{"formula": "Al₃PN₂", "sg": "P3m1, no. 156", "xc": "PET-OMAD-S (machine-learned potential)", "ΔEf [eV/atom]": -0.9}
{"formula": "MoW₂", "sg": "Immm, no. 71", "xc": "PET-OMat-S (machine-learned potential)", "ΔEf [eV/atom]": 0.4}
{"formula": "NbZr₂CN₂", "sg": "I4mm, no. 107", "xc": "MACE-MPA-0 (machine-learned potential)", "ΔEf [eV/atom]": -1.3}
{"formula": "TaNbMoP₃", "sg": "P3m1, no. 156", "xc": "PBE", "ΔEf [eV/atom]": -0.9}
{"formula": "HfMoN", "sg": "P3m1", "xc": "PET-OMAD-S (machine-learned potential)", "ΔEf [eV/atom]": -0.9}
{"formula": "TaWMoRu", "sg": "F4̄3m, no. 216", "xc": "WC", "remark": "doubtful: it includes the strain energy of another functional's geometry", "ΔEf [eV/atom]": -0.1}
{"formula": "CsSnAs", "sg": "P6₃mc, no. 186", "xc": "PET-MAD-S 1.6 (machine-learned potential)", "ΔEf [eV/atom]": -0.5}
{"formula": "BGa2AlN4", "sg": "P-42m", "xc": "PET-OMat-S (machine-learned potential)", "ΔEf [eV/atom]": -0.7}
{"formula": "In₃N₂P", "sg": "P3m1, no. 156", "xc": "PBE", "remark": "doubtful: it includes the strain energy of another functional's geometry", "ΔEf [eV/atom]": 0.1}
{"formula": "HfGeO4", "sg": "I41md", "xc": "r2SCAN", "remark": "doubtful: it includes the strain energy of another functional's geometry", "ΔEf [eV/atom]": -2.8}
{"formula": "RbCaSb", "sg": "P4/nmm", "xc": "PBEsol", "ΔEf [eV/atom]": -0.8}
{"formula": "magnesium germanium phosphide (MgGeP₂)", "sg": "R3̄m, no. 166", "xc": "SevenNet-l3i5 (machine-learned potential)", "ΔEf [eV/atom]": -0.1}
{"formula": "MoVC₂", "sg": "P3̄m1, no. 164", "xc": "LDA+SOC", "ΔEf [eV/atom]": -0.1}
{"formula": "ordered In₀.₅Ga₀.₅N", "sg": "P4̄m2, no. 115", "xc": "MS2", "ΔEf [eV/atom]": -0.1}
{"formula": "TaWN", "sg": "P3m1", "xc": "r2SCAN", "ΔEf [eV/atom]": -0.4}
{"formula": "TaW", "sg": "Pm3̄m, no. 221", "xc": "PBEsol", "ΔEf [eV/atom]": -0.1}
{"formula": "Ti₄C₃N", "sg": "Pm3̄m, no. 221", "xc": "revPBE", "remark": "doubtful: it includes the strain energy of another functional's geometry", "ΔEf [eV/atom]": -1.1}
{"formula": "TiSiC₂", "sg": "R3m, no. 160", "xc": "PBE", "remark": "doubtful: it includes the strain energy of another functional's geometry", "ΔEf [eV/atom]": 0.2}
{"formula": "CoNiGe2", "sg": "P4/mmm", "xc": "LDA", "ΔEf [eV/atom]": -0.1}
{"formula": "BaSrMg₄Sb₄", "sg": "C2/m, no. 12", "xc": "PET-OMAD-S (machine-learned potential)", "ΔEf [eV/atom]": -0.8}
{"formula": "CdMgSSe", "sg": "P3m1, no. 156", "xc": "LDA", "ΔEf [eV/atom]": -1.0}
{"formula": "VWSi₄", "sg": "Cmmm, no. 65", "xc": "LDA", "remark": "doubtful: it includes the strain energy of another functional's geometry", "ΔEf [eV/atom]": -0.5}
{"formula": "ScGaPAs", "sg": "P3m1, no. 156", "xc": "PBEsol", "ΔEf [eV/atom]": -0.6}
{"formula": "TaMo₃", "sg": "P4/mmm, no. 123", "xc": "PBE", "ΔEf [eV/atom]": -0.1}